HSEsol gives silver gallium sulfide (space group R3m, no. 160) (using the AgAlS2 cell parameters) a strong optical absorption onset E_onset at 10 μm⁻¹ of 3.132 eV, a R(589 nm) of 25.96 %, a n at 589 nm of 3.077, a k at 589 nm of 0.043, a n at 193 nm of 2.231 and a k at 193 nm of 1.709. When unstrained AgGaS2 (chalcopyrite, I-42d) is measured, the refractive index is 2.4.
HSE06 gives Sc2TaCo (space group Imm2, no. 44) (biaxial ε∥ = +2%, (010) plane) a mean density of states in a window of roughly ±0.2 eV centred on EF of 0.454 states/eV per atom, an average vF of 4.554 10⁵ m/s, an E_strained − E_unstrained of 11.84 meV/atom and a mean in-plane stress (negative in compression) of 4.966 GPa.
LDA predicts that NbTa2Fe3 (space group P4/mmm, no. 123) (remark: without LO-TO splitting) has a highest phonon wavenumber at q = 0 (without LO–TO splitting) of 214 cm-1.
rSCAN predicts that LiFeBr2I2 (space group C2, no. 5) (biaxial ε∥ = -0.75%, (001) plane) has a theoretical VBM–CBM gap of 1.58 eV.
N12-SX gives In4Ga2Te3Se3 (space group P3m1, no. 156) (biaxial ε∥ = +2.4%, (0001) plane) a theoretical Eg (direct) of 0.563 eV.
HSE06+D3 predicts that In3Se2S (space group P3m1, no. 156) (at a pressure of 1.5 GPa) has a dilatation ΔV/V of -5.800 %.
r2SCAN gives ZrMoSn2S8 (space group C2/m, no. 12) (uniaxial strain ∥ [100]: +2.4%) a mean density of states in a window of roughly ±0.4 eV centred on EF of 0.437 states/eV per atom, an E_strained − E_unstrained of 2.966 meV/atom and a uniaxial stress σ (positive in tension) of 1.806 GPa.
PBEsol predicts that CeFe2Mg3 (space group P6/mmm, no. 191) (remark: doubtful) has a density ρ of 4.702 g/cm3, an average nearest-neighbor distance of 2.787 angstrom, a unit-cell edge length a of 5.395 angstrom, a unit-cell edge length c of 4.550 angstrom and a ⟨dNN⟩ (Mg site, 8-fold coordination) of 2.727 angstrom.
LDA predicts that TlInF2 (space group Amm2, no. 38) has a theoretical Eg (direct) of 0.376 eV.
HSE06+D3(BJ) predicts that Hf3TiS2Se6 (space group C2/m, no. 12) has a theoretical Eg (direct) of 0.815 eV.
r²SCAN50 gives Ag2UO4 (space group Cmmm, no. 65) a theoretical Eg (direct) of 5.904 eV.
r²SCAN+D3(BJ) gives TiMo3Se6Te2 (space group Cm) an average volume per atom of 22.1 A^3/atom.
r2SCAN gives TaAlRu (space group Pmma, no. 51) a density ρ of 11.07 g/cm3, an average nearest-neighbor distance of 2.669 angstrom, a unit-cell edge length a of 12.20 angstrom, a lattice constant b of 3.941 angstrom, a unit-cell edge length c of 7.716 angstrom and a ⟨dNN⟩ (Ta site, 12-fold coordination) of 2.812 angstrom.
MS2 gives CaIn2GeCl6 (space group R3, no. 146) (remark: doubtful) a hole effective mass mh* harmonically averaged over directions of 3.768 m_e.
HSE06 predicts that NbIr2Co (space group Cmcm, no. 63) (remark: doubtful: it includes the strain energy of another functional's geometry) has a ΔEf of -0.42 eV atom⁻¹.
HSE06 gives Mg2PbSnSe4 (space group P2/m) a theoretical VBM–CBM gap of 0.95 eV.
G0W0+BSE gives B-Ta2O5 (space group C2/c) a ground-state direct-exciton binding energy of 0.488 eV, an optical gap (lowest bright exciton) of 4.385 eV and a BSE refractive index at 589 nm of 2.405. Experimentally, Ta2O5 (phase not stated) has a refractive index of 2.24 (single crystal, at 514.5 nm).
rSCAN predicts that α-magnesium sesquicarbide (biaxial ε∥ = +2%, (001) plane) has an E_strained − E_unstrained of 6.209 meV/atom and a mean in-plane stress (negative in compression) of 4.258 GPa.
PBEsol gives CoRuZrSi2 (space group F222, no. 22) an average volume per atom of 14.3 A^3/atom.
PBEsol gives La2CoCuO6 (space group R-3) a ΔEf of -2.27 eV atom⁻¹.
r2SCAN predicts that Zn4HfGeO8 (space group C2/m, no. 12) has a ΔEf of -2.13 eV atom⁻¹.
WC predicts that BaCaBiBr (space group R-3m, no. 166) (-4.5% strain along the [1-100] axis, no transverse cell relaxation) has an electron effective mass of 0.22 m_e.
rVV10 predicts that copper(I) telluride (space group P4/nmm, no. 129) has a mean density of states in a window of roughly ±0.2 eV centred on EF of 0.296 states/eV per atom and a structural energy difference relative to the C2/m form of 92.79 meV/atom.
PBEsol gives Ti6PtIn (space group Pm-3, no. 200) a bulk modulus B0 of 142 GPa.
MACE-MPA-0 (machine-learned potential) gives Mn2HgS2Te (space group Imm2, no. 44) (remark: not the ground state) a shear modulus (VRH average) of 12.78 GPa, a polycrystalline Young's modulus (Hill) of 34.46 GPa, a VRH Poisson's ratio of 0.348, an aggregate compressional wave velocity VP of 3.243 km/s, a transverse elastic wave velocity in the polycrystal of 1.567 km/s and a Debye temperature from elastic wave velocities of 175.4 K.
PET-OMat-S (machine-learned potential) predicts that CdGePBi (space group I2_12_12_1, no. 24) has a bulk modulus B0 of 43 GPa.
MACE-MPA-0 (machine-learned potential) predicts that Sr2SnIrO6 (space group C2/m, no. 12) has a min. optical phonon freq. at Γ (imag. as negative) of 80.82 cm-1.
r²SCAN+rVV10 predicts that YInSTe (space group R-3m, no. 166) has a ΔEf of -1.43 eV atom⁻¹.
HSE06 gives NaNbTe2 (space group P-6m2, no. 187) a theoretical Eg (direct) of 1.213 eV and a hole effective mass mh* harmonically averaged over directions of 0.442 m_e.
r2SCAN predicts that CV2 (space group Pbcn) (-1% uniaxial strain along [100]) has a mean density of states in a window of roughly ±0.4 eV centred on EF of 0.574 states/eV per atom, an E_strained − E_unstrained of 1.122 meV/atom and a uniaxial stress σ (positive in tension) of -3.485 GPa.
vdW-DF2 gives HfZrGa2 (space group C2, no. 5) (remark: doubtful: it includes the strain energy of another functional's geometry) a ΔEf of -0.34 eV atom⁻¹.
r²SCAN+SOC predicts that Zr3MoC4 (space group I4/mmm, no. 139) has a ΔEf of -0.76 eV atom⁻¹.